monoclinic Sc$_{3}$InAl$_{4}$N$_{8}$ (Pm), O$_\text{N}$ center (site 3 of 8), doped with 6.25% oxygen by PBEsol → computed largest energy gap near the Fermi level 1.925 eV, computed HOMO-LUMO energy gap ΔE$_{HL}$ 0.000 eV